When the (110) surface of BN in F-43m (5.1 Å film) is calculated with PBE, the electron affinity χ is 3.89 eV. Experimentally, BN (cubic, F-43m) has an electron affinity of -0.3 eV.

We ran HSE06@PBE on a (110)-oriented surface of diamond (carbon) (H-capped slab of thickness 5.0 Å) and found that its electron affinity χ is 0.89 eV.